Calculated properties

compound  space group  method  result  experiment
orthorhombic dicobalt nitride  Cmmm  DFT (PBEsol)  density 8.18 g/cm3; E_compound − E_competing phases 105 meV per atom; DOS at EF 0.90 per eV per atom  Co2N (Pnnm): density = 7.66 g/cm³ (X-ray density)
orthorhombic TiLaAs2  Cmcm  r2SCAN+rVV10  density 6.00 g/cm3; E_compound − E_competing phases 330 meV per atom; cohesive energy 4.95 eV per atom; DOS at EF 0.10 per eV per atom  -